Simulation summary

Calculations on Mg2CaSb2 (P-3m1) with r2SCAN yield a compression modulus of 44 GPa. Calculations on cubic cesium germanium chloride (Pm-3m) with r2SCAN yield a compression modulus of 31 GPa. Calculations on SnGe2SiO8 (Pmmm) with PBE yield a compression modulus of 209 GPa. Calculations on ZrSn2SiO8 (C2/m) with MACE-MPA-0 (machine-learned potential) yield a compression modulus of 190 GPa. Calculations on In6NSb5 (P-4m2) with PET-OMat-S (machine-learned potential) yield a compression modulus of 42 GPa. Calculations on Mg3Ca2Si (R-3m) with PET-OMAD-S (machine-learned potential) yield a compression modulus of 36 GPa. With PBEsol, we obtain for TiTaRu2 (P4/mmm) a compression modulus of 252 GPa. Calculations on ordered InP0.5As0.5 (F-43m) with GFN1-xTB (tight binding) yield a compression modulus of 60 GPa.